| formula | space group | functional | bulk modulus K [GPa] |
|---|---|---|---|
| V2RhNi | P4/mmm | PET-OMat-S (machine-learned potential) | 202 |